Simulation summary

Formula & System & Method & Remark & Result \\
\hline
Ti diffusion along the coincidence interface of Cu(111) with Ru(0001) & 13:12 lattice match, 16.1° rotation, strains of -2.7% and -2.7% in Ru & RPBE & the same calculation in r2SCAN missed its lab check; an idealized interface & diffusion activation energy along [$\bar{1}$01], including any defect formation 1.47 eV; diffusion activation energy along [1$\bar{2}$1], including any defect formation 1.47 eV; minimum activation energy over directions, referenced to bulk diffusion -0.15 eV; minimum Q$_{gb}$ plus segregation energy, relative to lattice diffusion -1.12 eV \\
C diffusion along the coincidence interface of Ir(111) with N-terminated wurtzite AlN(000-1) & commensurate 4:3 interface supercell, rotated 30°, AlN strained 1%/1% & RPBE & the same calculation in r2SCAN missed its lab check; an idealized interface & diffusion activation energy along [$\bar{1}$01], including any defect formation 0.88 eV; diffusion activation energy along [1$\bar{2}$1], including any defect formation 0.88 eV; minimum activation energy over directions, referenced to bulk diffusion -0.61 eV; minimum Q$_{gb}$ plus segregation energy, relative to lattice diffusion -2.06 eV \\
Cl migration along the fcc Rh Σ11 (113)[1$\bar{1}$0] symmetric tilt GB & - & RPBE & the same calculation in r2SCAN missed its lab check & diffusion activation energy along [1$\bar{1}$0], including any defect formation 2.01 eV; diffusion activation energy along [33$\bar{2}$], including any defect formation 2.52 eV; minimum activation energy over directions, referenced to bulk diffusion -0.58 eV; minimum Q$_{gb}$ plus segregation energy, relative to lattice diffusion -1.31 eV \\
P solute diffusion in the bcc Mo lattice & - & DFT-r2SCAN & this method missed its lab check & overall diffusion activation energy (migration plus any defect formation) 4.04 eV \\
Si diffusion along the coincidence interface of Cu(111) with β-Si3N4(0001) & matched at 9:1 surface cells, rotated by 0°, Si3N4 strained by -0.3% and -0.3% & DFT-r2SCAN & this method missed its lab check; an idealized interface & diffusion activation energy along [$\bar{1}$01], including any defect formation 1.83 eV; diffusion activation energy along [1$\bar{2}$1], including any defect formation 1.83 eV \\
Co diffusion along the Σ5 (310)[001] symmetric tilt grain boundary in fcc Cu & - & DFT-PBEsol & the same calculation in r2SCAN missed its lab check & diffusion activation energy along [001], including any defect formation 0.83 eV; diffusion activation energy along [1$\bar{3}$0], including any defect formation 1.31 eV; minimum activation energy over directions, referenced to bulk diffusion -1.53 eV; minimum Q$_{gb}$ plus segregation energy, relative to lattice diffusion -1.54 eV \\
Ni diffusion in the Σ9 symmetric tilt grain boundary of fcc Al with (221) boundary plane and [1$\bar{1}$0] tilt axis & - & DFT-PBEsol & the same calculation in r2SCAN missed its lab check & diffusion activation energy along [1$\bar{1}$0], including any defect formation 0.64 eV; diffusion activation energy along [11$\bar{4}$], including any defect formation 1.25 eV; minimum activation energy over directions, referenced to bulk diffusion -0.98 eV; minimum Q$_{gb}$ plus segregation energy, relative to lattice diffusion -1.79 eV \\
O diffusion along the coincidence interface of Cu(001) with TiN(001) & commensurate 13:9 interface supercell, rotated 33.7°, TiN strained 1.5%/1.5% & DFT-PBEsol & the same calculation in r2SCAN missed its lab check; an idealized interface & diffusion activation energy along [110], including any defect formation 1.06 eV; diffusion activation energy along [$\bar{1}$10], including any defect formation 1.06 eV; minimum activation energy over directions, referenced to bulk diffusion 0.49 eV; minimum Q$_{gb}$ plus segregation energy, relative to lattice diffusion -1.51 eV \\
Mo diffusion along the coincidence interface of Ru(0001) with β-Si3N4(0001) & commensurate 25:3 interface supercell, rotated 30°, Si$_3$N$_4$ strained 2.6%/2.6% & DFT-PBEsol & the same calculation in r2SCAN missed its lab check; an idealized interface & diffusion activation energy along [2$\bar{1}$$\bar{1}$0], including any defect formation 3.94 eV; diffusion activation energy along [01$\bar{1}$0], including any defect formation 3.94 eV; minimum activation energy over directions, referenced to bulk diffusion -1.62 eV; minimum Q$_{gb}$ plus segregation energy, relative to lattice diffusion -2.12 eV \\
Ti diffusion along the coincidence interface of Mo(110) with Si-terminated 3C-SiC(111) & commensurate 6:5 interface supercell, rotated 19.5°, SiC strained 2.3%/0.2% & DFT-r2SCAN & this method missed its lab check; an idealized interface; may depend on the cell's width & diffusion activation energy along [$\bar{1}$11], including any defect formation 2.98 eV; diffusion activation energy along [1$\bar{1}$2], including any defect formation 2.98 eV; minimum activation energy over directions, referenced to bulk diffusion -1.58 eV; minimum Q$_{gb}$ plus segregation energy, relative to lattice diffusion -1.77 eV \\
B diffusion along the coincidence interface of Mo(110) with β-Si3N4(0001) & matched at 15:2 surface cells, rotated by 19.5°, Si3N4 strained by 3.6% and 1.5% & RPBE & the same calculation in r2SCAN missed its lab check; an idealized interface; some host atoms leave their sites in the lowest form & diffusion activation energy along [$\bar{1}$11], including any defect formation 2.09 eV; diffusion activation energy along [1$\bar{1}$2], including any defect formation 1.80 eV; minimum activation energy over directions, referenced to bulk diffusion 0.60 eV; minimum Q$_{gb}$ plus segregation energy, relative to lattice diffusion -1.40 eV \\
Cl diffusion along the coincidence interface of Ru(0001) with Si-terminated 3C-SiC(111) & commensurate 4:3 interface supercell, rotated 30°, SiC strained 1.4%/1.4% & DFT-r2SCAN & this method missed its lab check; an idealized interface & diffusion activation energy along [2$\bar{1}$$\bar{1}$0], including any defect formation 3.13 eV; diffusion activation energy along [01$\bar{1}$0], including any defect formation 3.13 eV; minimum activation energy over directions, referenced to bulk diffusion -0.87 eV; minimum Q$_{gb}$ plus segregation energy, relative to lattice diffusion -2.88 eV \\
Th migration along the fcc Ir Σ11 (113)[1$\bar{1}$0] symmetric tilt GB & - & DFT-PBEsol & the same calculation in r2SCAN missed its lab check & diffusion activation energy along [1$\bar{1}$0], including any defect formation 4.34 eV; diffusion activation energy along [33$\bar{2}$], including any defect formation 4.86 eV; minimum activation energy over directions, referenced to bulk diffusion 0.96 eV; minimum Q$_{gb}$ plus segregation energy, relative to lattice diffusion -1.64 eV \\
Si diffusion along the (21-31) twin boundary in hcp Ru & - & DFT-PBEsol & the same calculation in r2SCAN missed its lab check & diffusion activation energy along [$\bar{1}$2$\bar{1}$$\bar{3}$], including any defect formation 2.21 eV; activation energy including any defect formation (in the plane, perpendicular to [-12-1-3]) 2.67 eV; minimum activation energy over directions, referenced to bulk diffusion -2.41 eV; minimum Q$_{gb}$ plus segregation energy, relative to lattice diffusion -3.57 eV \\
in-plane Bi diffusion at the Rh(111)/TiN(111) coincidence interface (Ti-terminated TiN) & commensurate 16:13 interface supercell, rotated 13.9°, TiN strained -0.4%/-0.4% & DFT-PBEsol & the same calculation in r2SCAN missed its lab check; an idealized interface & diffusion activation energy along [$\bar{1}$01], including any defect formation 3.28 eV; diffusion activation energy along [1$\bar{2}$1], including any defect formation 3.28 eV; minimum activation energy over directions, referenced to bulk diffusion -0.23 eV; minimum Q$_{gb}$ plus segregation energy, relative to lattice diffusion -0.66 eV \\
H diffusion along the coincidence interface of Ir(111) with Ta-terminated WC-type TaN(0001) & matched at 16:13 surface cells, rotated by 13.9°, TaN strained by 2.7% and 2.7% & RPBE & the same calculation in r2SCAN missed its lab check; an idealized interface & diffusion activation energy along [$\bar{1}$01], including any defect formation 1.14 eV; diffusion activation energy along [1$\bar{2}$1], including any defect formation 1.14 eV; minimum activation energy over directions, referenced to bulk diffusion 0.83 eV; minimum Q$_{gb}$ plus segregation energy, relative to lattice diffusion -0.33 eV \\